monoclinic CrLuSSe (space group Cm); DFT (r2SCAN); me*: 0.80 m₀
2H-MoS2; r2SCAN+D4; me*: 0.70 m₀ [expt.: MoS2 (P63/mmc): electron mass 0.85 m_e (approximate, electron-doped surface layer, density of order 1e13 cm-2, ARPES)]
orthorhombic I2N2TiZr (space group Pmm2); r2SCAN+D4; me*: 0.47 m₀
orthorhombic CrPbSe2 (space group Cmcm); DFT (r2SCAN); me*: 0.47 m₀
KNa2BN2 (space group I4/mmm); DFT (r2SCAN); me*: 0.45 m₀
tetragonal La2PbSe4 (space group I-42d); DFT (r2SCAN); me*: 0.53 m₀
cubic AcCrO3 (space group Pm-3m); r2SCAN+rVV10; me*: 0.82 m₀
tetragonal AuCl (space group P42/ncm); DFT (r2SCAN); me*: 1.18 m₀
RbAgTe (space group Pnma); DFT (r2SCAN); me*: 0.14 m₀
Ca2MnCdSb2F2 (space group P-4m2); DFT (r2SCAN); me*: 1.12 m₀
orthorhombic CuPbSe3Y (space group Cmcm); DFT (r2SCAN); me*: 0.59 m₀
trigonal GaLiN (space group P-3m1); DFT (r2SCAN); me*: 0.39 m₀
tetragonal BaSe3 (space group P-421m); r2SCAN+rVV10; me*: 0.57 m₀
alpha-ClNZr; r2SCAN, without spin-orbit coupling; me*: 0.56 m₀
cubic BiIrZr (space group F-43m); r2SCAN+D4; me*: 0.11 m₀
orthorhombic Bi4O9Y2 (space group C222); DFT (r2SCAN); me*: 0.36 m₀
orthorhombic CuKO (space group Cmcm); DFT (r2SCAN); me*: 1.39 m₀
Ba3AsN (space group P63/mmc); DFT (r2SCAN); me*: 0.45 m₀
rhombohedral Ga2LiO6Sb (space group R3); DFT-PBE; me*: 0.31 m₀
cubic Na3S4Sb (space group I-43m); DFT (r2SCAN); me*: 0.94 m₀
orthorhombic I2N2ThZr (space group Pmmn); r2SCAN+rVV10; me*: 0.43 m₀
orthorhombic AgNa3S2 (space group Ibam); r2SCAN+rVV10; me*: 0.43 m₀
trigonal CLiN3Si (space group P3m1); DFT (r2SCAN); me*: 0.63 m₀
rhombohedral AlNaS2 (space group R-3m); DFT (r2SCAN); me*: 0.43 m₀